Calculated properties

crystal  space group  case  theory  result
HgIn4Te3  I-42m  -  r2SCAN+rVV10  density 5.80 g/cc; energy above the lowest-energy combination of other phases 116 meV per atom; cohesive energy (E_coh) 2.57 eV/atom; DOS at the Fermi level 0.01 per eV per atom
MnVO4 (manganese vanadium oxide)  Cmcm  temperature: 300, grain: 50  Boltzmann equation in r2SCAN+U+rVV10  average phonon linewidth-to-frequency ratio at 300 K from the Boltzmann transport equation with r2SCAN+U 2.65 %; coherence fraction κC/κL at 300 K (r2SCAN+U, BTE) 5.90 %
Zr2PTe2  R-3m  -  optB86b-vdW  formation energy per atom -1.2 eV/atom
Nd(C4H10O4)Cl3·6H2O  P-1  -  r2SCAN+D4  formation energy per atom -1.0 eV/atom